Computed values

Crystal, Functional, Remark, Result
TaSb₂(10-1)/ZrS₂(0001), r²SCAN+rVV10, -, shortest distance across 3.06 Å; interface dipole -0.58 eV
Co₂FeGa(110)/ilmenite-type CaSnO₃(10-14), r²SCAN+rVV10, this method failed a lab check: work of separation, work of separation 1.49 J/m²
Cs₂PbCl₆(110) covered by As₂S₃(010), r²SCAN+rVV10 with HSE06 band edges, -, valence offset (film less substrate) 1.89 eV; conduction offset (film less substrate) 2.17 eV
In0.375Al0.625P/GaAs0.625P0.375 on GaAs(001), HSE06+SOC, -, electron barrier from the first layer into the second 0.151 eV; hole barrier from the first layer into the second -0.687 eV; calculated first layer's gap 2.141 eV; calculated second layer's gap 1.605 eV